Simulation summary

Task: estimate the harmonic transition-state theory on rev-vdW-DF2 result for the dissociation step *SiI₃CH₃ → *CH₃ + *SiI₃ on the (111) facet of Cu (remark: this method missed its lab check on barriers; the path may rise further; only an estimate, as no saddle converged; further bonds break past the saddle).
Answer: log10 of the forward rate constant in s⁻¹ (200 °C) 11.6, log10 of the forward rate constant in s⁻¹ (300 °C) 11.7, log10 of the forward rate constant in s⁻¹ (400 °C) 11.7, log10 of the backward rate constant in s⁻¹ (300 °C, per site at unit coverages) 10.0 and log10 of the reaction probability per collision from the gas (300 °C) 0.0

Q: What does harmonic transition-state theory on optB88-vdW//rev-vdW-DF2 give for the NiSi(010) surface step CH₂CCHC(ad) → CHCCHC(ad) + H(ad) (Ni/Si-terminated, cell edges b < a < c) (remark: the same calculation in rev-vdW-DF2 missed its lab check on barriers; the surface itself rearranges)?
A: The log10 of the forward rate constant in s⁻¹ (200 °C) is 1.5, the log10 of the forward rate constant in s⁻¹ (300 °C) is 3.6, the log10 of the forward rate constant in s⁻¹ (400 °C) is 5.0 and the log10 of the backward rate constant in s⁻¹ (300 °C, per site at unit coverages) is 8.7.

Task: estimate the harmonic transition-state theory on optB88-vdW//rev-vdW-DF2 result for the loss of one O atom from adsorbed CO₂ to the Ir(111) surface, leaving CO* and O* (remark: the same calculation in rev-vdW-DF2 missed its lab check on barriers).
Answer: log10 of the forward rate constant in s⁻¹ (200 °C) 5.3, log10 of the forward rate constant in s⁻¹ (300 °C) 6.2, log10 of the forward rate constant in s⁻¹ (400 °C) 6.8, log10 of the backward rate constant in s⁻¹ (300 °C, per site at unit coverages) 1.4 and log10 of the reaction probability per collision from the gas (300 °C) -5.8

Q: What does harmonic transition-state theory on RPBE//rev-vdW-DF2 give for the reaction acac* → CH3C(O)CHC(CH2)O* + H* on Mo(321) (acac: acetylacetonate)?
A: The log10 of the forward rate constant in s⁻¹ (200 °C) is 8.4, the log10 of the forward rate constant in s⁻¹ (300 °C) is 9.2, the log10 of the forward rate constant in s⁻¹ (400 °C) is 9.8 and the log10 of the backward rate constant in s⁻¹ (300 °C, per site at unit coverages) is 4.3.

Task: estimate the harmonic transition-state theory on RPBE//rev-vdW-DF2 result for the reaction SiClI3* → SiClI2* + I* on Si-terminated tetragonal MoSi2(112) (remark: an adsorbate has partly split; the saddle is mainly another motion than the bond's breaking; further bonds break past the saddle).
Answer: log10 of the forward rate constant in s⁻¹ (200 °C) 10.7, log10 of the forward rate constant in s⁻¹ (300 °C) 11.0 and log10 of the forward rate constant in s⁻¹ (400 °C) 11.3

Q: What does harmonic transition-state theory on RPBE//rev-vdW-DF2 give for the reaction Al(Me-amd)* → Al* + Me-amd* on Al/Co-terminated CoAl(110) (Me-amd: N,N'-dimethylacetamidinate) (remark: a much lower path may exist; DFT didn't follow the whole path)?
A: The log10 of the forward rate constant in s⁻¹ (200 °C) is -11.3, the log10 of the forward rate constant in s⁻¹ (300 °C) is -7.5, the log10 of the forward rate constant in s⁻¹ (400 °C) is -4.9 and the log10 of the backward rate constant in s⁻¹ (300 °C, per site at unit coverages) is 6.8.

Q: What does harmonic transition-state theory on r2SCAN+rVV10//rev-vdW-DF2 give for the elementary step CH₂CHCHCH₂* + * → CH₂CHCHCH* + H* on θ-CuAl₂(001) with Al termination (remark: the same calculation in rev-vdW-DF2 missed its lab check on barriers)?
A: The log10 of the forward rate constant in s⁻¹ (200 °C) is -3.4, the log10 of the forward rate constant in s⁻¹ (300 °C) is -0.5, the log10 of the forward rate constant in s⁻¹ (400 °C) is 1.6, the log10 of the backward rate constant in s⁻¹ (300 °C, per site at unit coverages) is 2.4 and the log10 of the reaction probability per collision from the gas (300 °C) is -2.1.

Q: What does harmonic transition-state theory on RPBE//rev-vdW-DF2 give for the reaction MoH2Cp2* + H* → MoH2(Cp)* + CpH* on Mo/N-terminated β-Mo2N(001) (remark: the saddle is only one stage's, and another may be higher; DFT didn't follow the whole path)?
A: The log10 of the forward rate constant in s⁻¹ (200 °C, per site at unit coverages) is -2.4, the log10 of the forward rate constant in s⁻¹ (300 °C, per site at unit coverages) is 0.3, the log10 of the forward rate constant in s⁻¹ (400 °C, per site at unit coverages) is 2.3 and the log10 of the backward rate constant in s⁻¹ (300 °C, per site at unit coverages) is -4.7.

Task: estimate the harmonic transition-state theory on r2SCAN+rVV10//rev-vdW-DF2 result for the reaction Rh(MeCp)(chd)* + O* → Rh(cyclo[C(CH2)CHCHCHCH])(chd)* + OH* on Rh(211) (chd: 1,3-cyclohexadiene) (remark: the same calculation in rev-vdW-DF2 missed its lab check on barriers; the slab's lower magnetic state isn't used).
Answer: log10 of the forward rate constant in s⁻¹ (200 °C, per site at unit coverages) 4.3, log10 of the forward rate constant in s⁻¹ (300 °C, per site at unit coverages) 5.7 and log10 of the forward rate constant in s⁻¹ (400 °C, per site at unit coverages) 6.7

Q: What does harmonic transition-state theory on r2SCAN+rVV10//rev-vdW-DF2 give for the reaction Ru(cymene)* + O* → Ru* + cyclo[C(CH(CH3)2)CH(O)CHC(CH3)CHCH]* on Ru(0001) (cymene: p-cymene) (remark: the same calculation in rev-vdW-DF2 missed its lab check on barriers; the saddle is only one stage's, and another may be higher; DFT didn't follow the whole path)?
A: The log10 of the forward rate constant in s⁻¹ (200 °C, per site at unit coverages) is -10.5, the log10 of the forward rate constant in s⁻¹ (300 °C, per site at unit coverages) is -6.6, the log10 of the forward rate constant in s⁻¹ (400 °C, per site at unit coverages) is -3.9 and the log10 of the backward rate constant in s⁻¹ (300 °C, per site at unit coverages) is 4.4.

Task: estimate the harmonic transition-state theory on r2SCAN+rVV10//rev-vdW-DF2 result for SiHBr(a) → SiH(a) + Br(a) on the Si-terminated (101̄2) face of TaSi₂ (remark: the same calculation in rev-vdW-DF2 missed its lab check on barriers; the surface itself rearranges).
Answer: log10 of the forward rate constant in s⁻¹ (200 °C) 6.3, log10 of the forward rate constant in s⁻¹ (300 °C) 7.5 and log10 of the forward rate constant in s⁻¹ (400 °C) 8.3

Q: What does harmonic transition-state theory on rev-vdW-DF2 give for the reaction CH3CHCH2* → CH3CHCH* + H* on Al-terminated γ-TiAl(110) (remark: this method missed its lab check on barriers)?
A: The log10 of the forward rate constant in s⁻¹ (200 °C) is 7.8, the log10 of the forward rate constant in s⁻¹ (300 °C) is 8.4, the log10 of the forward rate constant in s⁻¹ (400 °C) is 8.8, the log10 of the backward rate constant in s⁻¹ (300 °C, per site at unit coverages) is 4.0 and the log10 of the reaction probability per collision from the gas (300 °C) is -4.2.

Q: What does harmonic transition-state theory on optB88-vdW//rev-vdW-DF2 give for HCl* dissociation to Cl* and H* on the Si-terminated NbSi₂(101̄2) surface (remark: the same calculation in rev-vdW-DF2 missed its lab check on barriers; the saddle has no imaginary mode on a rigid slab; the saddle is mainly another motion than the bond's breaking)?
A: The log10 of the forward rate constant in s⁻¹ (200 °C) is 11.1, the log10 of the forward rate constant in s⁻¹ (300 °C) is 11.2, the log10 of the forward rate constant in s⁻¹ (400 °C) is 11.3, the log10 of the backward rate constant in s⁻¹ (300 °C, per site at unit coverages) is -1.2 and the log10 of the reaction probability per collision from the gas (300 °C) is -0.6.

Q: What does harmonic transition-state theory on optB88-vdW//rev-vdW-DF2 give for the reaction Hf(N(CH3)2)2N* → Hf(N(CH3)2)2* + N* on Hf/N-terminated HfN(100) (remark: the same calculation in rev-vdW-DF2 missed its lab check on barriers; the program warned about an electronic state)?
A: The log10 of the forward rate constant in s⁻¹ (200 °C) is -19.0, the log10 of the forward rate constant in s⁻¹ (300 °C) is -13.3, the log10 of the forward rate constant in s⁻¹ (400 °C) is -9.3 and the log10 of the backward rate constant in s⁻¹ (300 °C, per site at unit coverages) is 7.9.

Task: estimate the harmonic transition-state theory on r2SCAN+rVV10//rev-vdW-DF2 result for the reaction (Cp)* → cyclo[CCHCHCHCH]* + H* on Si-terminated ZrSi2(021) (axes c < a < b) (remark: the same calculation in rev-vdW-DF2 missed its lab check on barriers).
Answer: log10 of the forward rate constant in s⁻¹ (200 °C) 2.5, log10 of the forward rate constant in s⁻¹ (300 °C) 4.4, log10 of the forward rate constant in s⁻¹ (400 °C) 5.7 and log10 of the backward rate constant in s⁻¹ (300 °C, per site at unit coverages) -0.3

Q: What does harmonic transition-state theory on rev-vdW-DF2 give for the reaction BHOC(CH3)(CHC(CH3)(O))* → BOC(CH3)(CHC(CH3)(O))* + H* on Ni(111) (remark: this method missed its lab check on barriers)?
A: The log10 of the forward rate constant in s⁻¹ (200 °C) is 11.8, the log10 of the forward rate constant in s⁻¹ (300 °C) is 12.2, the log10 of the forward rate constant in s⁻¹ (400 °C) is 12.5 and the log10 of the backward rate constant in s⁻¹ (300 °C, per site at unit coverages) is 10.7.

Task: estimate the harmonic transition-state theory on RPBE//rev-vdW-DF2 result for the reaction Ir(EtCp)* + H* → Ir* + EtCpH* on Si-terminated IrSi(011) (axes b < a < c) (EtCpH: 1-ethylcyclopentadiene) (remark: the saddle is only one stage's, and another may be higher; a much lower path may exist; DFT didn't follow the whole path).
Answer: log10 of the forward rate constant in s⁻¹ (200 °C, per site at unit coverages) -17.5, log10 of the forward rate constant in s⁻¹ (300 °C, per site at unit coverages) -12.3, log10 of the forward rate constant in s⁻¹ (400 °C, per site at unit coverages) -8.7 and log10 of the backward rate constant in s⁻¹ (300 °C, per site at unit coverages) 3.1

Task: estimate the harmonic transition-state theory on rev-vdW-DF2 result for CH₃C(CH)NCCH* → CH₃C(C)NCCH* + H* on Co/Si-terminated CoSi(100) (remark: this method missed its lab check on barriers).
Answer: log10 of the forward rate constant in s⁻¹ (200 °C) 1.0, log10 of the forward rate constant in s⁻¹ (300 °C) 3.2, log10 of the forward rate constant in s⁻¹ (400 °C) 4.7 and log10 of the backward rate constant in s⁻¹ (300 °C, per site at unit coverages) 7.5

Task: estimate the harmonic transition-state theory on r2SCAN+rVV10//rev-vdW-DF2 result for the Al(CH₃)₃* + RuF₅* → Al(CH₃)₃F* + RuF₄* step on the (100) surface of RuAl with Al termination (remark: the same calculation in rev-vdW-DF2 missed its lab check on barriers; a lower minimum lies just before the saddle; DFT didn't follow the whole path).
Answer: log10 of the forward rate constant in s⁻¹ (200 °C, per site at unit coverages) 11.4, log10 of the forward rate constant in s⁻¹ (300 °C, per site at unit coverages) 11.8 and log10 of the forward rate constant in s⁻¹ (400 °C, per site at unit coverages) 12.2

Q: What does harmonic transition-state theory on optB88-vdW//rev-vdW-DF2 give for N loss from NHN* to give NH* and N* on N-terminated ε-TaN(101̄1) (remark: the same calculation in rev-vdW-DF2 missed its lab check on barriers)?
A: The log10 of the forward rate constant in s⁻¹ (200 °C) is 5.8, the log10 of the forward rate constant in s⁻¹ (300 °C) is 7.2, the log10 of the forward rate constant in s⁻¹ (400 °C) is 8.1 and the log10 of the backward rate constant in s⁻¹ (300 °C, per site at unit coverages) is -9.4.

Task: estimate the harmonic transition-state theory on optB88-vdW//rev-vdW-DF2 result for W(CH₃NCH₂)* → W* + CH₃NCH₂* on the W(110) surface (remark: the same calculation in rev-vdW-DF2 missed its lab check on barriers).
Answer: log10 of the forward rate constant in s⁻¹ (200 °C) 8.1, log10 of the forward rate constant in s⁻¹ (300 °C) 9.1, log10 of the forward rate constant in s⁻¹ (400 °C) 9.7 and log10 of the backward rate constant in s⁻¹ (300 °C, per site at unit coverages) 6.1

Q: What does harmonic transition-state theory on RPBE//rev-vdW-DF2 give for the reaction SiCl2* → SiCl* + Cl* on Si-terminated C49-TiSi2(021) (axes a < c < b)?
A: The log10 of the forward rate constant in s⁻¹ (200 °C) is 5.4, the log10 of the forward rate constant in s⁻¹ (300 °C) is 6.6, the log10 of the forward rate constant in s⁻¹ (400 °C) is 7.5, the log10 of the backward rate constant in s⁻¹ (300 °C, per site at unit coverages) is 1.9 and the log10 of the reaction probability per collision from the gas (300 °C) is 0.0.

Q: What does harmonic transition-state theory on RPBE//rev-vdW-DF2 give for the surface reaction AlH(N(CH₃)₂)(ads) → AlH(ads) + N(CH₃)₂(ads) on Al₃Ti(110) with Al termination?
A: The log10 of the forward rate constant in s⁻¹ (200 °C) is 5.3, the log10 of the forward rate constant in s⁻¹ (300 °C) is 6.8, the log10 of the forward rate constant in s⁻¹ (400 °C) is 7.8 and the log10 of the backward rate constant in s⁻¹ (300 °C, per site at unit coverages) is 8.9.

Q: What does harmonic transition-state theory on optB88-vdW//rev-vdW-DF2 give for the reaction Al(C2H5)3Br* → Al(C2H5)2Br* + C2H5* on Al-terminated Al3Ta(110) (remark: the same calculation in rev-vdW-DF2 missed its lab check on barriers; only an estimate, as no saddle converged)?
A: The log10 of the forward rate constant in s⁻¹ (200 °C) is 8.7, the log10 of the forward rate constant in s⁻¹ (300 °C) is 9.5, the log10 of the forward rate constant in s⁻¹ (400 °C) is 10.1 and the log10 of the backward rate constant in s⁻¹ (300 °C, per site at unit coverages) is 5.2.